Calculated properties

| formula | theory | remark | log10 per-collision reaction probability (HPL, 100 °C) | log10 per-collision reaction probability (HPL, 200 °C) | log10 per-collision reaction probability (HPL, 300 °C) | log10 per-collision reaction probability (HPL, 400 °C) |
|---|---|---|---|---|---|---|
| gas-phase proton-transfer reaction SiH2Cl2 + CH3CH2OH → SiH2ClOCH2CH3 + HCl | transition-state theory with Eckart tunneling on ωB97M-V//ωB97X-D3(BJ) | this method missed its lab check on rates; part of the path wasn't followed, so the barrier may be higher | -10.0 | -9.1 | -8.5 | -8.1 |
| protonolysis channel of the gas-phase SnCl4 + CH3CH(CH3)OH reaction leading to Sn(CH3CH(CH3)O)Cl3 + HCl | transition-state theory with Eckart tunneling on ωB97M-V//ωB97X-D3(BJ) | this method missed its lab check on rates | -11.2 | -10.1 | -9.3 | -8.8 |
| gas-phase reaction of Pt(CH2CHCH2)2 with SiHCl3 giving the oxidative-addition product PtH(CH2CHCH2)2(SiCl3) | transition-state theory with Eckart tunneling on ωB97M-V//ωB97X-D3(BJ) | this method missed its lab check on rates; may be far slower at low pressure | -10.0 | -9.1 | -8.5 | -8.1 |
| the gas-phase protolysis SiH2INH2 + NH3 → SiH2(NH2)2 + HI | transition-state theory with Eckart tunneling on ωB97M-V//ωB97X-D3(BJ) | this method missed its lab check on rates; a lower saddle may exist | -10.0 | -8.9 | -8.1 | -7.6 |